Simulation summary

Q: What does LAK + Landauer transport give for fcc-Ir(111)/rs-TiN(111)/fcc-Ir(111) with an N-terminated, 3-atomic-layer TiN film (lowest layer named first, shared in-plane supercell holding 16:13:16 surface cells, peak strain 0.5%, angle between close-packed rows across the lower interface 14°, across the upper 14°, metal on both sides oriented alike) (remark: the same calculation in r2SCAN missed its lab check on sharp joins of pure metals; an idealized interface)?
A: The area-specific resistance is 3.28 fΩ m², the average reflection probability R is 85.8 % and the Landauer conductance per unit cross-sectional area is 0.2618 ×10¹⁵ S/m².

Q: What does HSE06 (partly with r²SCAN force constants) + T-matrix and Boltzmann transport give for In substituting for Al in α-aluminum oxide (orientationally averaged, 1×10²⁰ cm⁻³ defects in the -2 charge state, In displaced from the lattice site on relaxation, without phonon–carrier scattering) (remark: the same calculation in r2SCAN missed its lab check on dopants that give free carriers; the defect's scattering is probably a little low; may not be converged in the phonon mesh)?
A: The κ$_L$ (300 K, boundary MFP 20 nm) is 9.59 W/(m·K), the κ$_L$ (300 K, boundary MFP 100 nm) is 14.1 W/(m·K) and the κ$_L$ (300 K, boundary MFP 1000 nm) is 19.8 W/(m·K).

Q: What does r²SCAN+rVV10 give for layered hexagonal (held flat) ZnO with Mg on 75% of the cation sites (stress-free, one quasi-random Mg36Zn12O48 cell) (remark: the same calculation in HSE06 missed its lab check)?
A: The calculated band gap (counting any defect levels) is 2.83 eV.

Task: estimate the GGA-PBEsol result for aluminum as a solute on the (111) face of copper (Fm$\bar{3}$m) (non-reconstructed (557) slab, (100)-type close-packed steps, terraces 12.4 Å across, Al_ad in a terrace fcc site, line density 1/(7.6 Å) parallel to the step) (remark: not checked against measurements; on a coarse k-mesh).
Answer: relative energy ΔE with respect to the preferred terrace adatom site 0.03 eV